DFT results

compound  space group  case  theory  remark  result
hexagonal Co2 Pd1  P6₃/mmc, no. 194  -  GGA-PBEsol  -  electronic density of states near the Fermi level (within about 0.2 eV) 1.238 states/eV per atom; spin polarization near the Fermi level -78.57 %; max. atomic spin moment ms 1.895 μ_B
fcc titanium  -  -  r²SCAN  -  electronic density of states near the Fermi level (within about 0.2 eV) 1.555 states/eV per atom; avg. Fermi velocity vF 3.516 10⁵ m/s
hexagonal Co1 Mn1  P6̄m2, no. 187  (112̄0)-oriented surface, 7.3 Å thick  GGA-PBE  doubtful  electronic density of states near the Fermi level (within about 0.2 eV) 1.297 states/eV per atom; spin polarization near the Fermi level -10.72 %; max. atomic spin moment ms 3.287 μ_B
orthorhombic Pd1 Si2 Ti1  Pmc2₁, no. 26  -  AM05  -  electronic density of states near the Fermi level (within about 0.2 eV) 0.428 states/eV per atom
Co3Pd  Imm2  (100) surface, 7.7 Å film  DFT-LDA  -  electronic density of states near the Fermi level (within about 0.2 eV) 1.221 states/eV per atom; spin polarization near the Fermi level -80.63 %; max. atomic spin moment ms 1.990 μ_B
orthorhombic Mo1 S4 Zr1  Pmmn, no. 59  sheet, layer count 1  GGA-PBEsol  -  electronic density of states near the Fermi level (within about 0.2 eV) 0.583 states/eV per atom
orthorhombic Ge2 Ni1 Ti1  Pmn2₁, no. 31  (100)-oriented surface, 5.8 Å thick  r²SCAN  -  electronic density of states near the Fermi level (within about 0.2 eV) 0.751 states/eV per atom
orthorhombic Ni1 Si2 Zr1  Pmn2₁, no. 31  -  GGA-PBEsol  -  electronic density of states near the Fermi level (within about 0.2 eV) 0.293 states/eV per atom
orthorhombic Co2 Cu2 Ni1  Immm, no. 71  (001)-oriented surface, 18.6 Å thick  GGA-PBEsol  -  electronic density of states near the Fermi level (within about 0.2 eV) 1.142 states/eV per atom; spin polarization near the Fermi level -65.93 %; max. atomic spin moment ms 1.857 μ_B
AlB2-type zirconium boride  -  -  r2SCAN+rVV10  -  electronic density of states near the Fermi level (within about 0.2 eV) 0.102 states/eV per atom
trigonal Cr1 Mo3 N4  P3̄m1, no. 164  (101̄0)-oriented surface, 12.2 Å thick  GGA-PBEsol  doubtful  electronic density of states near the Fermi level (within about 0.2 eV) 0.593 states/eV per atom
SrAuSi3  I4mm  -  r2SCAN+D3(BJ)  -  electronic density of states near the Fermi level (within about 0.2 eV) 0.228 states/eV per atom